Computed values

According to DFT-PBEsol, the (100) surface of RuCoSi2 (P21) (9.1 Å film) has a work function Φ of 4.5 eV.
According to DFT (LDA), an atomically thin sheet of Ta2PdS6 (C2/m) (2-layer) has a work function Φ of 5.7 eV.
At the SCAN level, a (110) film of SrS (about 8 Å thick, with Ba for the outermost Sr) shows a conduction band minimum below the vacuum level of 1.1 eV.
According to DFT-PBEsol, a substitutional bismuth impurity at the niobium site in a sheet of NbWSe4 (16.7% Bi doping) (remark: doubtful) has a work function Φ of 5.4 eV.
At the SevenNet-l3i5+D3(BJ) (machine-learned potential) level, a (111) slab of cesium tin(IV) iodide (Cs2SnI6) (Fm-3m) (thickness t = 13.9 Å) shows a γ_surf of 0.1 J/m2.
At the PBE+D3 level, a substitutional bismuth impurity at the germanium site (site 1 of 4) in Sn2Si3CGe4 (Imm2) (12.5% Bi doping) shows a DOS within ~0.4 eV of E_F of 0.150 states/eV per atom.
According to PET-OMat-S (machine-learned potential), a neutral aluminum-on-phosphorus antisite (next to 3 Al and 1 In) in InAlPAs (P3m1) (36-atom simulation cell, with respect to the elemental phases) has an energy of formation of 3.0 eV.
At the DFT (LDA) level, a substitutional antimony impurity at the tellurium site (site 4 of 4) in ordered W0.25Mo0.75Te2 (P-6m2) (1 of 24 replaced) shows a theoretical largest E_g near the Fermi energy of 0.258 eV and a theoretical energy separation between the highest filled and lowest empty states of 0.000 eV.
At the RPBE level, the InCu3O2 (0001) surface (R-3m) (thickness t = 6.5 Å) shows a theoretical E_gap of 1.0 eV.
According to DFT-PBE, CaCdSbI (Pmm2) has a unit-cell parameter a of 4.975 Å, a lattice parameter b of 5.366 Å, a unit-cell parameter c of 6.737 Å, a density of 3.704 g/cc, a ⟨d_NN⟩ of 2.924 Å and an average distance between Sb and its 4 nearest neighbours of 2.918 Å.
At the DFT-PBE level, Ni3Cu2Al5 (P4/mmm) (remark: without LO-TO splitting) shows a top zone-centre optical mode of 346 1/cm.
At the DFT-PBEsol level, BaHfPt2Bi2 (R3m) shows a unit-cell parameter a of 4.643 Å, a unit-cell parameter c of 25.99 Å, a density of 11.54 g/cc, a ⟨d_NN⟩ of 2.790 Å and an average distance between Ba and its 10 nearest neighbours of 3.487 Å.
At the mBJ level, Sc6AlGa3N10 (Amm2) shows a conduction-band effective mass of 0.40 m₀.
According to PET-OMat-S (machine-learned potential), a substitutional nitrogen impurity at the carbon site (next to 3 Si and 1 Ta) in TaWSi2C4 (P3m1) (1 of 16 replaced) has a ΔE_sub of -1.5 eV.
At the DFT-PBE level, the TaWMo2 (010) surface (Cmm2) (thickness t = 6.8 Å) shows a γ_surf of 2.9 J/m2.
At the WC level, AlBN2 (P3m1) shows a theoretical largest E_g near the Fermi energy of 4.057 eV and a theoretical energy separation between the highest filled and lowest empty states of 4.057 eV.